Compound & System & Theory & Remark & ¹⁷O quadrupolar coupling constant C_Q [MHz] \\
\hline
amorphous InGaZnO4 of low density (5.24 g/cm³) & O atom (bonded to 2 In, 1 Ga and 1 Zn at 1.87 to 2.43 Å), defect-free, quenched sample 4 & r2SCAN with semicore states & such values missed their lab check; a learned potential made the glass & -2.40 \\